DFT results

Task: estimate the r2SCAN+rVV10 result for CoPt2Te6 (C2/m).
Answer: Bader partial charge averaged over Co sites 0.15 e, Bader partial charge averaged over Pt sites -0.45 e and Bader partial charge averaged over Te sites 0.12 e

Q: What does r2SCAN+rVV10 give for ThSe2Cl2 (C2/m)?
A: The Bader partial charge averaged over Th sites is 2.38 e, the Bader partial charge averaged over Se sites is -0.50 e and the Bader partial charge averaged over Cl sites is -0.69 e.

Task: estimate the r2SCAN meta-GGA result for Ba3RuC3N3 (P63/m, hexagonal).
Answer: Bader partial charge averaged over Ba sites 1.45 e, Bader partial charge averaged over Ru sites -0.11 e, Bader partial charge averaged over C sites 0.24 e and Bader partial charge averaged over N sites -1.65 e

Task: estimate the r2SCAN meta-GGA result for ZnTiSc2O (P4/mmm, tetragonal).
Answer: Bader partial charge averaged over Sc sites 1.38 e, Bader partial charge averaged over Ti sites 0.87 e, Bader partial charge averaged over Zn sites -2.03 e and Bader partial charge averaged over O sites -1.60 e